Calculated properties

Crystal, Symmetry, System, Theory, Remark, Substitution energy E_sub [eV]
cubic Ba2ZrNbO6, Fm-3m, "Sb_Nb center, 1/4 substitution", LDA, doubtful: it includes the strain energy of another functional's geometry, 5.0
orthorhombic CdHg4Te5, F222, "Bi_Hg center (site 1 of 2), 1/12 substitution", PET-OMat-S+D3(BJ) (machine-learned potential), -, 0.7